DFT results

Crystal	Symmetry	Case	Theory	Remark	Highest optical phonon frequency at Γ [cm⁻¹]
cubic ScGa<sub>3</sub>N<sub>4</sub>	Pm-3m	(110) biaxial strain, ε = +1.5%	GFN1-xTB (tight binding)	without LO-TO splitting	398
rhombohedral Cs<sub>2</sub>HF	R-3m	[0001] axis strained uniaxially by -1.2%	DFT-LDA	doubtful; without LO-TO splitting	636
rhombohedral ZnCdSn<sub>2</sub>O<sub>6</sub>	R3	-	MACE-MPA-0 (machine-learned potential)	without LO-TO splitting	585
tetragonal PbMgSSe	P4/mmm	-	GGA-PBEsol	without LO-TO splitting	163